First-principles data

When MgSnAsP (I212121) is calculated with DFT-r2SCAN, the bulk modulus is 58 GPa.
We ran DFT-r2SCAN on HfPd2 (I4/mmm) and found that its bulk modulus is 172 GPa.
When SrMgAl (Imma) is calculated with DFT-r2SCAN, the bulk modulus is 37 GPa.
We ran DFT-r2SCAN on NaCu3S3 (P-31m) and found that its bulk modulus is 47 GPa.